First-principles data

When cyclo[CH(SiCl₃)CHCHCHCH]* → (Cp)* + SiCl₃* on the Si/Ti-terminated C54-TiSi₂(131) surface (axes a < b < c) is calculated with r2SCAN+rVV10//rev-vdW-DF2 (remark: not checked against measurements), the reaction energy with each species adsorbed separately is -2.11 eV.